First-principles data

At the MS0 level, PtCoNiCu3 (Cm, #8) shows a density of states within about 0.4 eV of the Fermi level of 0.505 states/eV per atom, a spin polarisation near the Fermi level of -27.49 % and a largest spin moment on one atom of 2.120 μB.
According to r²SCAN, a substitutional N impurity at the C site (N(C)) (site 3 of 5) in NbTaSi3C5 (P3m1, #156) (20% N) has a density of states within about 0.4 eV of the Fermi level of 0.284 states/eV per atom.
At the MGGAC level, HfPdZn2 (F-43m, #216) shows a density of states within about 0.4 eV of the Fermi level of 0.387 states/eV per atom.
At the r²SCAN level, a substitutional S impurity at the P site (S(P)) in rock salt plutonium phosphide (1 in 16) (remark: doubtful: the cell isn't fully relaxed) shows a density of states within about 0.4 eV of the Fermi level of 1.123 states/eV per atom, a spin polarisation near the Fermi level of 93.05 %, a net spin moment of the cell of 80.65 μB and a largest spin moment on one atom of 4.714 μB.
According to TM, MgLaPd (P-62m, #189) has a density of states within about 0.4 eV of the Fermi level of 0.761 states/eV per atom.
At the HSEsol level, InSbO2 (R-3m, #166) (remark: doubtful) shows a density of states within about 0.4 eV of the Fermi level of 0.138 states/eV per atom.
According to r²SCAN+SOC, NbW3Al2N6 (R3, #146) has a density of states within about 0.4 eV of the Fermi level of 0.374 states/eV per atom.
According to r²SCAN+SOC, La5ZrZn6Sn6 (P-31m, #162) (middle pair) has a density of states within about 0.4 eV of the Fermi level of 0.369 states/eV per atom.
At the r²SCAN level, TaZn2Al5 (C2/m) shows a density of states within about 0.4 eV of the Fermi level of 0.345 states/eV per atom.
At the HSE level, a substitutional Zn impurity at the Pd site (Zn(Pd)) (next to 2 Cu, 2 In and 8 Pd) in Pd6CuIn (P4/mmm, #123) (1 in 24) shows a density of states within about 0.4 eV of the Fermi level of 0.511 states/eV per atom.
According to GGA-PBEsol, a neutral C-on-N antisite in TiNb3C2N2 (I4/mmm) (32-atom cell) has a density of states within about 0.4 eV of the Fermi level of 0.390 states/eV per atom.
According to DFT-LDA, NaRhF6 (Fm-3m, #225) (remark: doubtful: the average over energy may be far from the value at the Fermi level itself, and can even change the other way) has a density of states within about 0.4 eV of the Fermi level of 0.549 states/eV per atom.
According to GGA-PBEsol, neutral interstitial B (B(i)) in Fe2Pt (Pnma, #62) (24-atom cell) has a density of states within about 0.4 eV of the Fermi level of 1.017 states/eV per atom, a spin polarisation near the Fermi level of -25.95 %, a net spin moment of the cell of 43.12 μB and a largest spin moment on one atom of 2.741 μB.
At the r²SCAN+D3(BJ) level, Pt substituting for Ta in 2H-TaSe2 (P63/mmc) (1 in 8) (remark: doubtful: the cells may differ in a second way, such as a distortion that only some of them made, so their differences needn't come from the stated change) shows a density of states within about 0.4 eV of the Fermi level of 0.398 states/eV per atom.
At the rev-vdW-DF2 level, V6Ge2P (P31m, #157) shows a density of states within about 0.4 eV of the Fermi level of 0.889 states/eV per atom.
According to GGA-PBEsol, Co substituting for Fe (site 1 of 2) in Fe6AlGe (P-6m2) (1 in 18) has a density of states within about 0.4 eV of the Fermi level of 0.877 states/eV per atom, a spin polarisation near the Fermi level of -19.06 %, a net spin moment of the cell of 36.35 μB and a largest spin moment on one atom of 2.170 μB.